1. V2Cr2C3 (R-3m, No. 166): r²SCAN net magnetization 0.0 μB per atom